{"compound": "SiI2* ⟶ SiI* + I* at the Si-terminated (011) facet of PtSi (lattice constants b < a < c)", "method": "harmonic transition-state theory on rev-vdW-DF2", "remark": "this method missed its lab check on barriers", "log10 of the forward rate coefficient in s⁻¹ at 200 °C": 12.1, "log10 of the forward rate coefficient in s⁻¹ at 300 °C": 12.1, "log10 of the forward rate coefficient in s⁻¹ at 400 °C": 12.2, "log₁₀(k_−1/s⁻¹), reverse step, per site with θ = 1 for each reacting adsorbate, T = 300 °C": 7.8, "log₁₀ of the surface reaction probability per collision from the gas phase at 300 °C": 0.0}
{"compound": "m-HfO2 (-101) slab in vacuum (P21/c, 8 cation layers)", "system": "2 O removed per 35 Å² of each surface, with 2 F added in place of each", "method": "r2SCAN+rVV10", "remark": "the same calculation in HSE06 missed its lab check; the k-mesh can miss a band edge", "ionization energy (IE) from the bulk VBM to the mean vacuum level of the two faces [eV]": 9.27}
{"compound": "otherwise H-covered Si(001)-2×1", "system": "reaction GeH4(g) → GeH3* + H* (dissociative adsorption) at the two atoms of one dimer (bare Ge and bare Ge), 2.36 nm² cell", "method": "r2SCAN+rVV10", "product-state bond length of the newly formed Ge–Ge bond [Å]": 2.42, "H-Ge internuclear distance across the new bond in the optimized product structure [Å]": 1.54}
{"compound": "rutile TiO2 with 2 Ti replaced by Al and 1 oxygen vacancy in a supercell of 8 formula units", "system": "lowest-energy configuration found, (100) film under +2% biaxial strain, space group P1, ideal rutile axes, single domain, 0 K, constant strain", "method": "DFT-PBEsol", "remark": "the same calculation in r2SCAN+rVV10 missed its lab check; the cell is polar, so this may be a frozen ferroelectric's response; undoped rutile TiO2 comes out much too soft", "smallest eigenvalue of the static dielectric tensor": 26.0, "median eigenvalue of the static permittivity tensor ε_s": 31.9, "max. principal static k-value": 101}
{"compound": "one additional O atom incorporated in an amorphous Ti42Si8N50 matrix", "system": "averaged over structural models", "method": "DFT-r2SCAN", "remark": "not checked against measurements; a saddle's energy may be too low, if the glass itself settled; a learned potential made the glass", "zero-point correction to the activation energy of permeation (from triplet O2 gas) [eV]": 0.01, "zero-point correction to the activation energy of diffusion [eV]": -0.03}
{"compound": "a-Al2SiO5", "system": "reaction Si-O + HF → Si-F + H-O of one molecule with one Si-O bond, a single typical 1.63 Å bond between the attacked Si (bound to 4 O) and the leaving O (bound to 2 Si, bond angle 170°)", "method": "transition-state theory on r2SCAN+rVV10", "remark": "not checked against measurements; a learned potential made the glass; other bonds change too; may be several orders of magnitude too high; the search is unsure in glasses with a metal; the highest of 2 saddles; includes the molecule's move from another atom, where it may react more easily; rough, as the saddle's unstable mode wasn't resolved; no tunnelling or back reaction", "log10 of the first-order rate constant in s⁻¹ at 25 °C for a molecule adjacent to the bond": -10.3}
{"compound": "CF3C(O)2CHC(O)CF2O adsorbate on Cu(111)", "method": "RPBE//rev-vdW-DF2", "remark": "the same calculation in rev-vdW-DF2 missed its lab check", "formation energy relative to H2O(g), CH4(g), HF(g) and H2(g) [eV]": 14.19}
{"compound": "amorphous Ta2O5 with 4.7 OH per nm²", "system": "reaction O-H* + Ru(EtCp)2 → O-Ru(EtCp)* + EtCpH (Ru(EtCp)2 = bis(ethylcyclopentadienyl)ruthenium) at a full inhibitor layer of trimethoxy(propyl)silane (bound by Si(nPr)(OMe)3 + H* → SiC5H13O2* + CH4O; 1.6 per nm²), 1.27 nm² cell", "method": "r2SCAN+rVV10", "remark": "not checked against measurements; an unconfirmed saddle; one patch of a glass that a learned potential made; the slab has a lower form", "E_TS − E(separated reactants) [eV]": 0.76, "E_TS − E_IS, with the adsorbed state as initial state (IS) [eV]": 1.69, "ΔE_TS, inhibited minus uninhibited surface, each at its best site [eV]": 0.63}
{"compound": "RhB (rhodium monoboride)", "space_group": "P6_3/mmc", "system": "orientation-averaged, single crystal, diffuse surface scattering (p = 0)", "method": "RPBE + a Boltzmann size-effect model", "remark": "not checked against measurements; its bulk resistivity comes from a calculation that missed its lab check", "ρ(295 K) of a square wire, w = h = 5 nm [μΩ·cm]": 47.1, "ρ(295 K) of a square wire, w = h = 10 nm [μΩ·cm]": 27.9, "ρ(295 K) of a square wire, w = h = 20 nm [μΩ·cm]": 18.0, "ρ(295 K) of a square wire, w = h = 50 nm [μΩ·cm]": 12.1}
{"compound": "amorphous phase of In-Ga-Zn-O with 2:1:1 cation stoichiometry", "system": "O atom (bonded to 2 In and 2 Ga at 1.89 to 2.40 Å), quenched structure 1, no defects", "method": "r2SCAN with semicore states", "remark": "such values missed their lab check; a learned potential made the glass", "nuclear quadrupole coupling constant C_Q of ¹⁷O [MHz]": 3.59}
{"compound": "elementary step CH3CH2C(O)CHCCC* + * → CH3CHC(O)CHCCC* + H* on Ir(211)", "method": "RPBE//rev-vdW-DF2", "forward activation barrier from the adsorbed reactant [eV]": 1.21}
{"compound": "amorphous InGaZnO4 with an areal OH density of 6.9 groups/nm²", "system": "reaction O-H* + O-ZrCl3* → (O)2ZrCl2* + HCl (later ligand exchange; following O-H* + ZrCl4 → O-ZrCl3* + HCl; the grafted Zr is bonded to one O and one OH of the surface), surface cell area 1.16 nm²", "method": "r2SCAN+rVV10", "remark": "one patch of a glass that a learned potential made", "zero-point vibrational energy (ZPVE) correction to the reaction energy for forming the separated products [eV]": -0.15}
{"compound": "amorphous SiO2 with 4.1 OH per nm²", "system": "reaction O-[C3H9Si]* + HfCpCl3 → O-Hf(C5H5)Cl2* + [C3H9Si]Cl (HfCpCl3 = trichloro(cyclopentadienyl)hafnium) at a full inhibitor layer of (dimethylamino)trimethylsilane (bound by SiMe3(NMe2) + H* → SiC3H9* + C2H7N; 2.8 per nm²), less one molecule per cell,, 1.45 nm² cell, gas at 10 Pa", "method": "transition-state theory on ωB97M-V//r2SCAN+rVV10", "remark": "not checked against measurements; one patch of a glass that a learned potential made; the slab has a lower form; with estimated vibrations", "log10 of the rate constant from the adsorbed state in s⁻¹ at 250 °C": -3.8}
{"compound": "anatase TiO2 supercell of 8 formula units with 2 Ti replaced by La and 2 H added interstitially", "system": "lowest-energy configuration found, relaxed to zero stress, space group P-1, parent anatase axes with a ≤ b", "method": "r2SCAN+rVV10", "remark": "this method missed its lab check; the anatase cell is partly reconstructed", "soft-mode frequency along the a axis [1/cm]": 250, "b-axis soft-mode frequency [1/cm]": 240, "c-axis soft-mode frequency [1/cm]": 153, "soft-mode fraction of the ionic dielectric constant along a": 0.25, "relative contribution of the soft mode to the lattice dielectric constant along b": 0.38, "proportion of the ionic dielectric response along c arising from the soft phonon": 0.19}
{"compound": "Ru (0001), bare", "system": "reaction [C6H6N]* + Ru(cymene)(chd) → [C6H6N]Ru(cymene)* + chd (Ru(cymene)(chd) = (1,3-cyclohexadiene)(p-cymene)ruthenium) at a full inhibitor layer of aniline (bound by aniline → C6H6N* + ½ H2; 1.9 per nm²), 1.57 nm² surface unit cell", "method": "optB88-vdW//r2SCAN+rVV10", "remark": "not checked against measurements; a spectator ligand has slipped on or left its metal", "reaction energy from the separated reactants to the separated products [eV]": -0.22}
{"compound": "reaction Mo(CH2CHCH2)Cp(CO)2* + O* → Mo(CH2CHCH2)(CO)2* + cyclo[CH(O)CHCHCHCH]* on Mo(110)", "method": "r2SCAN+rVV10//rev-vdW-DF2", "remark": "this method puts whole depositions too far uphill", "reaction energy E_rxn, non-interacting separate adsorbates [eV]": 1.07}
{"compound": "pristine p(2×2)-reconstructed Ge(100) with buckled dimers", "system": "N atom (in C3H8N; bonded to 2 C, and to Ge of the surface) of the adsorbed product of the step Hf(NEtMe)4 → Hf(NEtMe)3* + NEtMe*, θ = 0.78 nm⁻²", "method": "PBEsol ΔSCF on r2SCAN+rVV10 geometries", "remark": "its lab check passed, but had no case like this; the product may have lower forms", "N 1s BE (vs. E_vac of the adsorbate-free surface, one-point calibration to experiment) [eV]": 402.56}
{"compound": "α-Al2O3", "space_group": "R-3c", "system": "C on O's site next to a vacancy of O, charge +1, spin 1/2, about C1 symmetry, nucleus: O with 4 Al at 1.86 to 1.99 Å, 2.67 Å from the atom with the most spin", "method": "DFT-HSE06", "a_iso(¹⁷O) [MHz]": -25.5, "¹⁷O anisotropic HFCC A_aniso (A∥ = A_iso + 2A_aniso) [MHz]": -5.34, "¹⁷O quadrupole coupling constant [MHz]": 2.19, "asymmetry parameter η": 0.77, "local spin population from Voronoi analysis [electrons]": 0.035, "s-projected spin magnetization within the atom's PAW sphere [electrons]": 0.003}
{"compound": "gas-phase reaction GeBr2 → GeBr + Br", "method": "a collision-limit estimate on r2SCAN-D4//PBE0-D3(BJ)", "remark": "not checked against measurements", "log10 of an upper bound on the high-pressure rate constant in s⁻¹ at 200 °C": -21.7, "log10 of an upper bound on the high-pressure rate constant in s⁻¹ at 300 °C": -15.2, "log10 of an upper bound on the high-pressure rate constant in s⁻¹ at 400 °C": -10.6}
{"compound": "m-ZrO2 (100) slab in vacuum (P21/c, 6 cation layers)", "system": "NH substituted for O on both faces, 2 per face per 28 Å² cell", "method": "one-shot HSE06 on r2SCAN+rVV10 orbitals and geometries", "remark": "this method missed its lab check; sensitive to the arrangement of H; the k-mesh can miss a band edge", "ionization energy (IE) from the bulk VBM to the mean vacuum level of the two faces [eV]": 6.89}
{"compound": "Ru2Al3", "space_group": "I4/mmm", "system": "Co on the Ru site (Co(Ru))", "method": "LAK + defect scattering theory", "remark": "not checked against measurements", "direction-averaged residual resistivity per atomic percent in the dilute limit [μΩ cm per at.%]": 3.65}
{"compound": "SiFI(a) → SiI(a) + F(a) on the Si-terminated (111) face of NiSi2", "method": "optB88-vdW//rev-vdW-DF2", "remark": "not checked against measurements", "reaction energy E_rxn, non-interacting separate adsorbates [eV]": -0.32}
{"compound": "a-GeSe2", "system": "reaction Se-Se + HF → Se-F + H-Se of one molecule with one Se-Se bond, at one 2.36 Å bond picked as typical, with the attacked Se bonded to 1 Se and 1 Ge, and the leaving Se to 1 Ge and 1 Se at an angle of 98° to the bond", "method": "transition-state theory on r2SCAN+rVV10", "remark": "not checked against measurements; a learned potential made the glass; may be several orders of magnitude too high; the attacked bond doesn't fully break; a higher saddle may lie on the way; no tunnelling or back reaction", "log10 of the first-order rate constant in s⁻¹ at 25 °C for a molecule adjacent to the bond": -25.8, "log₁₀ k_eff (effective rate per bond in s⁻¹, equilibrium with 1 bar gas, 25 °C)": -26.3}
{"compound": "interstitial C at the coincidence interface of Pnma NiSi(010) with Ta-terminated WC-type TaN(0001)", "system": "1.42 nm² of interface per solute atom, surface cell ratio 5:19, relative rotation 7.4°, residual TaN strain 3.5% / -3%", "method": "DFT-r2SCAN", "remark": "not checked against measurements; an idealized interface, with no sites tried inside the TaN; the host has moments that may be an artifact; the conductor would break within itself first", "bulk-to-free-surface segregation energy of an interstitial solute, bulk NiSi to NiSi fracture surface (negative ⇒ segregation favoured) [eV]": -2.36}